* alpha-gallium nitride, Mn$_{Ga}$–Li$_{i}$ pair, charge 0, spin 5/2, about Cs symmetry, nucleus: Ga with 4 N at 1.90 to 1.96 Å, 3.09 Å from the atom with the most spin, mean of 2 alike: r2SCAN on HSE06 geometries (remark: the isotropic part lacks core polarization; in a test radical the isotropic part was over 25% off the all-electron value) isotropic hyperfine parameter a(⁶⁹Ga) 12.6 MHz, ⁶⁹Ga anisotropic hyperfine parameter b (A∥ = a + 2b) 0.73 MHz
* amorphous form of In$_2$O$_3$, In atom (bonded to 5 O; 2.92 Å from the defect) at an O vacancy with one H 3.8 Å away (charge -1; as H on metal; the missing O was bonded to 3 In; the metals nearest to the vacant site are In at 1.8 Å, In at 1.9 Å, In at 2.2 Å, In at 3.5 Å and In at 3.5 Å): LAK on r2SCAN geometries (remark: such values missed their lab check, which had only other elements; a learned potential made the glass; it may ionize in a larger cell; metals trap two of the electrons, and in HSE06 such forms are almost never as stable as charge +1) indium-115 quadrupolar coupling C_Q -240 MHz